{"formula": "low-density a-InGaZnO4 (ρ = 4.75 g/cm³)", "case": "O atom (neighbours Ga at 1.92 Å (which has 4 O), In at 2.04 Å (5 O), In at 2.08 Å (4 O); 2.49 Å from the defect) at an O vacancy holding one H (charge -1; as H on metal; the missing O was bonded to 1 In, 1 Ga and 2 Zn; nearest metals Zn at 1.7 Å, Ga at 2.0 Å, Zn at 2.3 Å, In at 2.5 Å and Zn at 3.2 Å)", "xc": "DFT (r2SCAN)", "remark": "such values missed their lab check; a learned potential made the glass; it may ionize in a larger cell; metals trap two of the electrons, and in HSE06 such forms are almost never as stable as charge +1", "nuclear quadrupole coupling constant C_Q of ¹⁷O [MHz]": 5.32, "quadrupolar asymmetry parameter ηQ": 0.19}